Computed values

Task: estimate the r2SCAN result for an O atom (bonded to 1 In and 2 Ga; to 2 In and 2 Ga without the defect; 2.71 Å from the defect) at an O vacancy holding one H (charge -1; as H on metal; the missing O was bonded to 2 In and 2 Ga; nearest metals Ga at 2.1 Å, In at 2.4 Å, Ga at 2.4 Å, In at 2.8 Å and In at 3.2 Å) in a-InGaZnO₄ model prepared by cooling at 270 K/ps (remark: such values missed their lab check; a learned potential made the glass; it may ionize in a larger cell; metals trap two of the electrons, and in HSE06 such forms are almost never as stable as charge +1; includes a lasting rearrangement of the glass).
Answer: C_Q(¹⁷O) 3.18 MHz and asymmetry parameter of the nuclear quadrupole interaction 0.74